formula  space group  method  remark  heat of formation [eV/atom]
Zn2GaAl  C2/m  r2SCAN+D4  doubtful: it includes the strain energy of another functional's geometry  0.06
L12 ZrIr3  Pm-3m  r2SCAN meta-GGA  -  -0.82